Computed values

Calculations on the isolated neutral Cd–Hg diatomic system (lowest state found, referenced to the free atoms) with scalar-relativistic r²SCAN (remark: not checked against measurements) yield an interatomic potential energy U(r) at r = 2.6 Å of 0.275 eV, an interatomic potential energy U(r) at r = 2.8 Å of 0.040 eV and an interatomic potential energy U(r) at r = 3 Å of -0.052 eV. With scalar-relativistic MP2, we obtain for the isolated neutral He–Sr diatomic system (lowest state found, referenced to the free atoms) (remark: not checked against measurements) an interatomic potential energy U(r) at r = 0.07 Å of 9116.7 eV, an interatomic potential energy U(r) at r = 0.1 Å of 5342.6 eV, an interatomic potential energy U(r) at r = 0.125 Å of 3714.3 eV, an interatomic potential energy U(r) at r = 0.15 Å of 2695.9 eV, an interatomic potential energy U(r) at r = 0.2 Å of 1556.4 eV and an interatomic potential energy U(r) at r = 0.25 Å of 992.8 eV. Calculations on an isolated pair of neutral Na and Ru atoms (lowest electronic state found, relative to the separate atoms) with scalar-relativistic PBE0 (remark: not checked against measurements) yield an interatomic potential energy U(r) at r = 0.5 Å of 954.2 eV, an interatomic potential energy U(r) at r = 0.6 Å of 525.3 eV, an interatomic potential energy U(r) at r = 0.7 Å of 311.6 eV, an interatomic potential energy U(r) at r = 0.8 Å of 195.4 eV, an interatomic potential energy U(r) at r = 0.9 Å of 126.6 eV and an interatomic potential energy U(r) at r = 1 Å of 82.38 eV. With scalar-relativistic CCSD(T), we obtain for an isolated pair of neutral Sc and Co atoms (lowest electronic state found, relative to the separate atoms) (remark: not checked against measurements) an interatomic potential energy U(r) at r = 0.5 Å of 1047.8 eV, an interatomic potential energy U(r) at r = 0.6 Å of 535.9 eV, an interatomic potential energy U(r) at r = 0.7 Å of 284.4 eV, an interatomic potential energy U(r) at r = 0.8 Å of 159.0 eV, an interatomic potential energy U(r) at r = 0.9 Å of 92.40 eV and an interatomic potential energy U(r) at r = 1 Å of 54.01 eV. With scalar-relativistic MP2, we obtain for the isolated neutral Mo–Cd diatomic system (lowest state found, referenced to the free atoms) (remark: not checked against measurements) an interatomic potential energy U(r) at r = 1.5 Å of 29.93 eV, an interatomic potential energy U(r) at r = 1.6 Å of 20.81 eV, an interatomic potential energy U(r) at r = 1.8 Å of 9.662 eV, an interatomic potential energy U(r) at r = 2 Å of 4.194 eV, an interatomic potential energy U(r) at r = 2.2 Å of 1.571 eV and an interatomic potential energy U(r) at r = 2.4 Å of 0.370 eV. Calculations on the isolated neutral C–Cl diatomic system (lowest state found, referenced to the free atoms) with scalar-relativistic r²SCAN (remark: not checked against measurements) yield an interatomic potential energy U(r) at r = 0.35 Å of 733.6 eV, an interatomic potential energy U(r) at r = 0.4 Å of 522.9 eV, an interatomic potential energy U(r) at r = 0.45 Å of 384.6 eV, an interatomic potential energy U(r) at r = 0.5 Å of 291.6 eV, an interatomic potential energy U(r) at r = 0.6 Å of 180.2 eV and an interatomic potential energy U(r) at r = 0.7 Å of 114.1 eV. Calculations on the isolated neutral H–Ga diatomic system (lowest state found, referenced to the free atoms) with scalar-relativistic PBE0 (remark: not checked against measurements) yield an interatomic potential energy U(r) at r = 0.25 Å of 414.1 eV, an interatomic potential energy U(r) at r = 0.3 Å of 267.1 eV, an interatomic potential energy U(r) at r = 0.35 Å of 179.9 eV, an interatomic potential energy U(r) at r = 0.4 Å of 126.1 eV, an interatomic potential energy U(r) at r = 0.45 Å of 91.45 eV and an interatomic potential energy U(r) at r = 0.5 Å of 68.20 eV. With scalar-relativistic r²SCAN, we obtain for an isolated pair of neutral V and Pd atoms (lowest electronic state found, relative to the separate atoms) (remark: not checked against measurements) an interatomic potential energy U(r) at r = 0.6 Å of 987.4 eV, an interatomic potential energy U(r) at r = 0.7 Å of 545.4 eV and an interatomic potential energy U(r) at r = 0.8 Å of 311.4 eV. With scalar-relativistic r²SCAN, we obtain for the isolated neutral Sn–Au diatomic system (lowest state found, referenced to the free atoms) (remark: not checked against measurements) an interatomic potential energy U(r) at r = 0.9 Å of 510.1 eV, an interatomic potential energy U(r) at r = 1 Å of 324.2 eV, an interatomic potential energy U(r) at r = 1.1 Å of 209.3 eV, an interatomic potential energy U(r) at r = 1.2 Å of 136.3 eV, an interatomic potential energy U(r) at r = 1.3 Å of 87.58 eV and an interatomic potential energy U(r) at r = 1.4 Å of 56.06 eV. Calculations on the isolated neutral He–Cr diatomic system (lowest state found, referenced to the free atoms) with scalar-relativistic Hartree-Fock (remark: not checked against measurements) yield an interatomic potential energy U(r) at r = 0.6 Å of 77.37 eV, an interatomic potential energy U(r) at r = 0.7 Å of 49.31 eV, an interatomic potential energy U(r) at r = 0.8 Å of 32.29 eV, an interatomic potential energy U(r) at r = 0.9 Å of 21.19 eV, an interatomic potential energy U(r) at r = 1 Å of 13.87 eV and an interatomic potential energy U(r) at r = 1.1 Å of 9.136 eV. With scalar-relativistic ωB97M-V, we obtain for an isolated pair of neutral He and Cl atoms (lowest electronic state found, relative to the separate atoms) (remark: not checked against measurements) an interatomic potential energy U(r) at r = 0.6 Å of 67.65 eV, an interatomic potential energy U(r) at r = 0.7 Å of 39.97 eV, an interatomic potential energy U(r) at r = 0.8 Å of 25.16 eV, an interatomic potential energy U(r) at r = 0.9 Å of 17.06 eV, an interatomic potential energy U(r) at r = 1 Å of 12.00 eV and an interatomic potential energy U(r) at r = 1.1 Å of 8.519 eV. Calculations on an isolated pair of neutral K and W atoms (lowest electronic state found, relative to the separate atoms) with scalar-relativistic r²SCAN (remark: not checked against measurements) yield an interatomic potential energy U(r) at r = 0.3 Å of 8082.8 eV, an interatomic potential energy U(r) at r = 0.35 Å of 5399.0 eV, an interatomic potential energy U(r) at r = 0.4 Å of 3717.3 eV, an interatomic potential energy U(r) at r = 0.45 Å of 2605.9 eV, an interatomic potential energy U(r) at r = 0.5 Å of 1868.4 eV and an interatomic potential energy U(r) at r = 0.6 Å of 1031.4 eV. With scalar-relativistic ωB97M-V, we obtain for an isolated pair of neutral Li and Xe atoms (lowest electronic state found, relative to the separate atoms) (remark: not checked against measurements) an interatomic potential energy U(r) at r = 0.1 Å of 10757.5 eV, an interatomic potential energy U(r) at r = 0.125 Å of 7446.0 eV, an interatomic potential energy U(r) at r = 0.15 Å of 5449.8 eV, an interatomic potential energy U(r) at r = 0.2 Å of 3235.6 eV, an interatomic potential energy U(r) at r = 0.25 Å of 2055.2 eV and an interatomic potential energy U(r) at r = 0.3 Å of 1366.2 eV. With scalar-relativistic Hartree-Fock, we obtain for the isolated neutral La–Au diatomic system (lowest state found, referenced to the free atoms) (remark: not checked against measurements) an interatomic potential energy U(r) at r = 0.4 Å of 9291.7 eV, an interatomic potential energy U(r) at r = 0.45 Å of 6506.2 eV, an interatomic potential energy U(r) at r = 0.5 Å of 4710.5 eV, an interatomic potential energy U(r) at r = 0.6 Å of 2615.5 eV, an interatomic potential energy U(r) at r = 0.7 Å of 1508.3 eV and an interatomic potential energy U(r) at r = 0.8 Å of 914.3 eV. Calculations on the isolated neutral Cl–Bi diatomic system (lowest state found, referenced to the free atoms) with scalar-relativistic ωB97M-V (remark: not checked against measurements; lacks spin-orbit coupling, which matters here) yield an interatomic potential energy U(r) at r = 1.6 Å of 13.96 eV, an interatomic potential energy U(r) at r = 1.8 Å of 3.746 eV, an interatomic potential energy U(r) at r = 2 Å of -0.810 eV and an interatomic potential energy U(r) at r = 2.2 Å of -2.611 eV. Calculations on an isolated pair of neutral Ba and Pb atoms (lowest electronic state found, relative to the separate atoms) with scalar-relativistic r²SCAN (remark: not checked against measurements; lacks spin-orbit coupling, which matters here) yield an interatomic potential energy U(r) at r = 1.2 Å of 169.5 eV, an interatomic potential energy U(r) at r = 1.3 Å of 115.6 eV, an interatomic potential energy U(r) at r = 1.4 Å of 80.04 eV, an interatomic potential energy U(r) at r = 1.5 Å of 55.83 eV, an interatomic potential energy U(r) at r = 1.6 Å of 38.98 eV and an interatomic potential energy U(r) at r = 1.8 Å of 18.68 eV.